| formula | system | functional | remark | ¹⁷⁷Hf isotropic hyperfine parameter a_iso [MHz] | ¹⁷⁷Hf dipolar HFC A_dip (A∥ = A_iso + 2A_dip) [MHz] |
|---|---|---|---|---|---|
| monoclinic HfO2 | substitutional tungsten on the hafnium site, charge +1, spin 1/2, about C1 symmetry, nucleus: Hf with 7 O at 2.03 to 2.24 Å, 3.3 Å from the atom with the most spin | DD-PBE0 on HSE06 geometries | hardly checked against measurements for such a metal; the isotropic part lacks core polarization | 9.87 | 0.48 |